Calculated properties

- V₈W in I4/mmm, no. 139: hybrid DFT (HSE06) density of states within about 0.2 eV of the Fermi level 1.058 states/eV per atom